Calculated properties

crystal  symmetry  system  method  remark  surface energy γ [J/m²]
monoclinic TiBa$_{2}$OF$_{6}$  Cc  (001) surface  r²SCAN+U+rVV10  -  0.45
tetragonal SnHgCuAgTe$_{4}$  I$\bar{4}$  (101) surface  r2SCAN  -  0.30
tetragonal CdAg$_{2}$GeO$_{4}$  I$\bar{4}$  (001) surface  r2SCAN  -  0.58
triclinic Zr$_{3}$HfO$_{8}$  P1  (11$\bar{1}$) surface  r2SCAN  -  1.37
hexagonal Sr$_{3}$BO$_{3}$P  P6$_{3}$/mmc  (10$\bar{1}$2) surface  r²SCAN+rVV10  may be polar  1.48
cubic Ga$_{3}$Lu$_{2}$La$_{3}$O$_{12}$  Ia$\bar{3}$d  (100) surface  r2SCAN  -  1.40
triclinic NbTbEuCaO$_{6}$  P$\bar{1}$  (1$\bar{1}$2) surface  r2SCAN  -  1.20
CdCo2O4  Fd-3m  (210) surface, no spin  r²SCAN+U  may be polar  2.07
monoclinic Zr$_{4}$HfN  C2/c  (21$\bar{1}$) surface  r2SCAN  -  2.01
tetragonal Al$_{2}$CS  I$\bar{4}$2d  (112) surface  r2SCAN  may be polar  2.19
orthorhombic MnBaTe$_{2}$  Pnma  (101) surface  r²SCAN+rVV10  -  0.43
orthorhombic Ga$_{2}$Co$_{3}$Mn$_{3}$  Pmmm  (010) surface  r2SCAN  -  1.95
orthorhombic Zn$_{3}$Au$_{3}$Ag$_{2}$  Immm  (110) surface  PBEsol  -  1.12
Ti2WIn  Fm-3m  (110) surface  r2SCAN  -  2.05
rhombohedral Mo$_{3}$N$_{2}$  R$\bar{3}$m  (10$\bar{1}$1) surface  r2SCAN  -  2.65
orthorhombic OsZrSi  Pnma  (101) surface  r2SCAN  -  2.14